DFT results

When the titanium tungsten aluminum carbide Ti$_{2}$WAl$_{2}$C$_{4}$ (space group P$\bar{6}$m2) is calculated with DFT-r2SCAN, the density is 6.38 g/cm³, the energy above competing phases is 48 meV/atom, the cohesive energy is 6.62 eV/atom and the states at Fermi level is 0.08 per eV per atom. When the indium zirconium fluoride InZrF$_{7}$ (space group P2$_{1}$) is calculated with r2SCAN+rVV10, the density is 4.56 g/cm³, the energy above competing phases is 60 meV/atom and the cohesive energy is 5.12 eV/atom. We ran DFT-r2SCAN on ZrPdAu (space group Cmcm) and found that its density is 12.19 g/cm³, its energy above competing phases is 10 meV/atom, its cohesive energy is 5.17 eV/atom and its states at Fermi level is 0.36 per eV per atom. When NaSn$_{2}$O$_{2}$F$_{5}$ (space group C2/m) is calculated with r2SCAN+rVV10, the density is 3.95 g/cm³, the energy above competing phases is 86 meV/atom and the cohesive energy is 4.32 eV/atom. We ran DFT-r2SCAN on alpha-NaNH$_{2}$ and found that its density is 1.44 g/cm³, its energy above competing phases is -84 meV/atom and its cohesive energy is 3.05 eV/atom. In experiments on it, the density is 1.39 g/cm³ (orthorhombic). We ran DFT-r2SCAN on MoNiB (space group Cmcm) and found that its density is 8.83 g/cm³, its energy above competing phases is 83 meV/atom, its cohesive energy is 5.83 eV/atom and its states at Fermi level is 0.55 per eV per atom. We ran r2SCAN+rVV10 on ZrTiN$_{2}$Br$_{2}$ (space group P2/c) and found that its density is 4.55 g/cm³, its energy above competing phases is 38 meV/atom and its cohesive energy is 5.66 eV/atom. When YAsS (space group P2$_{1}$/m) (no spin) is calculated with DFT-r2SCAN, the density is 5.20 g/cm³, the cohesive energy is 5.11 eV/atom and the states at Fermi level is 0.01 per eV per atom. We ran DFT-r2SCAN on B2 MgPd and found that its density is 6.91 g/cm³, its energy above competing phases is -78 meV/atom, its cohesive energy is 3.62 eV/atom and its states at Fermi level is 0.40 per eV per atom. When the lithium strontium tantalum oxide Li$_{6}$Sr$_{3}$Ta$_{2}$O$_{11}$ (space group Pmma) is calculated with DFT-r2SCAN, the density is 5.47 g/cm³, the energy above competing phases is -9 meV/atom and the cohesive energy is 5.63 eV/atom. When the hafnium molybdenum carbide Hf$_{3}$Mo$_{2}$C$_{4}$ (space group P$\bar{3}$m1) is calculated with DFT-r2SCAN, the density is 11.49 g/cm³, the energy above competing phases is 60 meV/atom, the cohesive energy is 7.46 eV/atom and the states at Fermi level is 0.38 per eV per atom. We ran DFT-r2SCAN on NaPdSb (space group F-43m) and found that its density is 6.32 g/cm³, its energy above competing phases is 196 meV/atom, its cohesive energy is 2.93 eV/atom and its states at Fermi level is 0.55 per eV per atom. When CaRh intermetallic (space group Pm$\bar{3}$m) is calculated with r2SCAN+rVV10, the density is 6.19 g/cm³, the cohesive energy is 4.26 eV/atom and the states at Fermi level is 0.522 per eV per atom. We ran DFT-r2SCAN on defect chalcopyrite CdAl2Se4 (space group I-4) and found that its density is 4.39 g/cm³, its energy above competing phases is -24 meV/atom and its cohesive energy is 3.60 eV/atom. Experimentally, it has a density of 4.5 g/cm³ (tetragonal, chalcopyrite type). When NaSiBO4 (space group I-4) is calculated with DFT-r2SCAN, the density is 2.79 g/cm³, the energy above competing phases is 7 meV/atom and the cohesive energy is 6.05 eV/atom. We ran DFT-r2SCAN on LuMg$_{2}$ intermetallic (space group P4/nmm) and found that its density is 5.00 g/cm³, its energy above competing phases is 17 meV/atom, its cohesive energy is 2.62 eV/atom and its states at Fermi level is 0.46 per eV per atom. We ran r2SCAN+D4 on GdSI (space group Pmmn) and found that its density is 4.91 g/cm³. Experiment gives GdSI (hexagonal, P-6) a density of 4.98 g/cm³ (X-ray density). We ran DFT-r2SCAN on Li$_{5}$SiN$_{3}$ (space group C2/m) and found that its density is 2.24 g/cm³, its energy above competing phases is -77 meV/atom and its cohesive energy is 3.89 eV/atom. When Li5SiN3 (cubic, Ia-3) is measured, the density is 2.21 g/cm³ (X-ray). When BaCaSn intermetallic (space group Pnma) is calculated with DFT-r2SCAN, the density is 4.30 g/cm³, the energy above competing phases is -58 meV/atom and the cohesive energy is 3.29 eV/atom. When hexagonal VB$_{2}$ is calculated with DFT-r2SCAN, the density is 5.18 g/cm³, the energy above competing phases is -61 meV/atom, the cohesive energy is 6.46 eV/atom and the states at Fermi level is 0.39 per eV per atom. As measured, it has a density of 5.1 g/cm³ (AlB2 type, X-ray density) and a cohesive energy of 438.2 kcal/mol (derived from the formation enthalpy). We ran r2SCAN+rVV10 on Y$_{2}$CuO$_{2}$Cl$_{3}$ (space group P2$_{1}$/m) and found that its density is 4.04 g/cm³, its energy above competing phases is 72 meV/atom and its cohesive energy is 5.53 eV/atom. We ran r2SCAN+U on SrLaNi2O6 (space group R32) and found that its density is 6.53 g/cm³, its energy above competing phases is 57 meV/atom and its states at Fermi level is 0.23 per eV per atom. When Ge$_{3}$SiO$_{8}$ (space group P2$_{1}$/c) is calculated with DFT-r2SCAN, the density is 5.80 g/cm³ and the energy above competing phases is 51 meV/atom. When ThCoH4 (space group P21/m) is calculated with r2SCAN+rVV10, the density is 8.85 g/cm³, the energy above competing phases is 19 meV/atom, the cohesive energy is 3.90 eV/atom and the states at Fermi level is 0.07 per eV per atom. When the chromium molybdenum oxide CrMoO$_{6}$ (space group C2) is calculated with r2SCAN+rVV10, the density is 3.43 g/cm³, the energy above competing phases is 88 meV/atom and the cohesive energy is 5.16 eV/atom. We ran DFT-r2SCAN on the lanthanum ruthenium rhodium boride LaRu$_{2}$RhB$_{2}$ (space group Cmmm) and found that its density is 9.51 g/cm³, its energy above competing phases is 12 meV/atom, its cohesive energy is 6.29 eV/atom and its states at Fermi level is 0.47 per eV per atom. We ran DFT-PBE on hcp Re (space group P6$_{3}$/mmc) and found that its density is 20.68 g/cm³, its energy above competing phases is 0 meV/atom, its cohesive energy is 7.84 eV/atom and its states at Fermi level is 0.78 per eV per atom. As measured, Re (P63/mmc) has a density of 21.02 g/cm³ (at STP) and a cohesive energy of 8.03 eV per atom (hexagonal). When Ba2CuO3 (space group Immm) is calculated with DFT-r2SCAN, the density is 6.28 g/cm³, the energy above competing phases is -26 meV/atom and the cohesive energy is 4.94 eV/atom. We ran DFT-r2SCAN on the neodymium titanium oxide Nd$_{4}$Ti$_{3}$O$_{12}$ (space group R$\bar{3}$) and found that its density is 6.69 g/cm³ and its energy above competing phases is 15 meV/atom. We ran r2SCAN+rVV10 on the strontium lanthanum nitride Sr$_{2}$LaN$_{2}$ (space group R$\bar{3}$m) and found that its density is 4.59 g/cm³, its cohesive energy is 4.60 eV/atom and its states at Fermi level is 0.168 per eV per atom. We ran DFT-r2SCAN on the radium barium copper oxide RaBaCu$_{4}$O$_{4}$ (space group I$\bar{4}$m2) and found that its density is 6.66 g/cm³, its energy above competing phases is 2 meV/atom and its cohesive energy is 4.50 eV/atom. We ran r2SCAN+rVV10 on ScSiBr (space group P$\bar{3}$m1) and found that its density is 3.84 g/cm³, its cohesive energy is 4.69 eV/atom and its states at Fermi level is 0.215 per eV per atom.